We ran r2SCAN+rVV10 on the etch step (*Ge)GeHF2 + HCl(g) → *GeH + GeHClF2(g) (HCl breaking the last Ge-Ge back bond) on hydrogen-terminated germanium (111) with one Ge-H bond per top-layer atom (1.25 nm² slab model) and found that its Ge-Cl distance at the transition state (a bond that the reaction forms) is 2.60 Å, its Ge-H distance at the transition state (a bond that the reaction forms) is 1.88 Å, its Cl-H distance at the transition state (a bond that the reaction breaks) is 1.79 Å, its Ge-Ge distance at the transition state (a bond that the reaction breaks) is 2.77 Å and its lower bound on the transition state's imaginary frequency is 784 cm-1.
We ran r2SCAN+rVV10 on the etch step (*Ge)(*Si)GeCl2 + Cl(g) → (*Ge)GeCl3 + *Si• (Cl• breaking the Ge-Si back bond, from the Ge side; once the site has reacted with 1 Cl2) on Cl-terminated Si0.5Ge0.5(100)-(2×1) surface with one Cl per dimer atom (at a site where one Ge atom starts bonded to Cl at 2.18, Cl at 2.27, Si at 2.44, Ge at 2.53 Å, 1.22 nm² cell) (remark: includes the strain of a crowded layer; one random arrangement of the alloy; the saddle may be that of another motion) and found that its Ge-Cl distance at the transition state (a bond that the reaction forms) is 3.79 Å, its Ge-Si distance at the transition state (a bond that the reaction breaks) is 2.49 Å and its lower bound on the transition state's imaginary frequency is 30 cm-1.